crystal & symmetry & case & theory & remark & result \\
\hline
HfO$_{2}$ (hafnia) & Pca2$_{1}$, no. 29 & oxygen vacancy next to a carbon-for-oxygen substitution, C1-symmetric defect at the 3-fold O site, q = +2 & HSE06 at r²SCAN's lattice & - & C-O bond distance at the defect site 1.495 angstrom \\
0.5 ML O(3-fold hollow)/W(110)-(2×1) & - & C atom (in CO; bonded to O, and to 3 W of the surface) of reacted Mo(CO)6 (split into C5MoO5 (on O) and CO (on W)), adsorbed at an areal density of 0.88/nm² & r²SCAN+rVV10 & other products may be lower & C-O bond distance 1.17 angstrom; min. C-W bond length (to surface) 2.00 angstrom; longest C–W(surf) bond length 2.65 angstrom; perpendicular height above the outermost heavy atom of the adsorbate-free substrate 0.6 angstrom \\
Ru(0001) with one hcp-bound O atom per four top-layer Ru atoms (2×2 periodicity) & - & C atom (in C12H9Co2O6; bonded to O and Co, and to Ru of the surface) of reacted dicobalt hexacarbonyl tert-butylacetylene (split into C12H9Co2O6 (on O and Ru) and H (on Ru)), adsorbed at an areal density of 0.57/nm² & r²SCAN+rVV10 & other products may be lower & C-O bond distance 1.18 angstrom; C-Co bond distance 1.84 angstrom; bond length between adsorbate C and surface Ru 2.04 angstrom; perpendicular height above the outermost heavy atom of the adsorbate-free substrate 0.8 angstrom \\
amorphous SiO$_{2}$ terminated with 2.1 OSiMe3 and 2.1 OH per nm² & - & C atom (in C3H6O; bonded to O and 2 C, and to C of the surface) of reacted acetone (turned into C4H9O (with CH3 from the slab, on Si)), adsorbed at an areal density of 0.69/nm² & r²SCAN+rVV10 & one small patch, and a learned potential made the glass; the surface is metastable, as it has a lower form; other products may be lower & C-O bond distance 1.44 angstrom; minimum C–C bond length 1.52 angstrom; longest C–C bond length 1.53 angstrom; carbon–carbon bond length to the surface 1.52 angstrom; perpendicular height above the outermost heavy atom of the adsorbate-free substrate 0.6 angstrom \\
fluorinated anatase TiO2(101), with 5.2 terminal F and 5.2 bridging F per nm² & - & C atom (bonded to O and 2 C; one of 2 alike) of intact adsorbed acetylacetone (enol), coverage 0.86 per nm² & r²SCAN+rVV10 & a bond of the surface opens & C-O bond distance 1.26 angstrom; minimum C–C bond length 1.42 angstrom; longest C–C bond length 1.49 angstrom; perpendicular height above the outermost heavy atom of the adsorbate-free substrate 1.3 angstrom \\
gaseous dicobalt octacarbonyl (Co2(CO)8) & - & C atom (bonded to O and Co; one of 6 alike), isolated molecule & r²SCAN+rVV10 & - & C-O bond distance 1.14 angstrom; C-Co bond distance 1.79 angstrom \\
clean Rh(111) & - & C atom (bonded to O and 3 C) of intact adsorbed tBuOH, adsorbed at an areal density of 1.01/nm² & r²SCAN+rVV10 & - & C-O bond distance 1.47 angstrom; minimum C–C bond length 1.51 angstrom; longest C–C bond length 1.52 angstrom; perpendicular height above the outermost heavy atom of the adsorbate-free substrate 3.4 angstrom \\